First-principles data

## K2PdNiH6 (No. 164)
RPA@r2SCAN results
E_form: -0.13 eV per atom

## CrIrTe (No. 63), P = 6 GPa
DFT-LDA results
D(E) averaged from about 0.2 eV below to about 0.2 eV above E_F: 0.435 states/eV per atom

## CoNiPd4 (No. 38)
PET-OMat-S (machine-learned potential) results
compression modulus: 163 GPa

## RbMnC3N3 (No. 225)
DFT-LDA results
magnetization M: 0.12 μB/atom

## Sc2SbPO6 (No. 160)
GGA-PBEsol results
electron band mass: 1.08 m0

## C18H10S4 (P-1), at 2 GPa
rVV10 results
computed lowest direct band-gap energy E_dir: 0.763 eV

## Ge5Si2 (R3m)
GGA-PBEsol results
computed lowest direct band-gap energy E_dir: 0.326 eV

## C10H16N2Se2 (No. 2), P = 1 GPa
HSE06+D3 results
calculated density: 1.828 g/cm³
mean nearest-neighbour distance: 1.154 Å
avg. 1NN shell distance (Se site): 1.899 Å

## C6F15P (No. 148), P = 6 GPa
MGGAC results
computed lowest direct band-gap energy E_dir: 5.498 eV

## NaZnP (No. 187)
PET-MAD-S 1.6 (machine-learned potential) results
isotropic shear modulus μ (Hill approximation): 24.49 GPa
Hill Young's modulus E_H: 61.79 GPa
elastic constant C11: 150.9 GPa
elastic constant C12: 48.66 GPa
elastic constant C13: 3.42 GPa
elastic constant C33: 50.11 GPa

## Ti2Nb2Cr6CoNi (No. 10)
MACE-MPA-0 (machine-learned potential) results
cell volume per atom: 13.5 Å^3/atom

## NiIr3Ga4 (No. 229)
r²SCAN results
calculated density: 14.00 g/cm³
mean nearest-neighbour distance: 2.602 Å
length of lattice vector a: 6.008 Å
average nearest-neighbor distance at the 8-coordinate Ni site: 2.602 Å

## Hf2ZnAl (Amm2)
SOGGA results
D(E) averaged from about 0.2 eV below to about 0.2 eV above E_F: 0.788 states/eV per atom
average v_F: 3.803 10⁵ m/s
energy difference ΔE with respect to the Pmmm phase: -30.03 meV atom⁻¹

## Ag2O3 (Fdd2), -2% biaxial strain in the (100) plane
r²SCAN results
electron band mass: 0.88 m0

## CdSnS2 (No. 47)
PET-OMat-S (machine-learned potential) results
lowest optical-branch frequency at the BZ center (negative for an imaginary mode): -51.78 cm^-1

## CaIn2Sb (No. 123)
AM05 results
remark: doubtful: it includes the strain energy of another functional's geometry
E_form: -0.43 eV per atom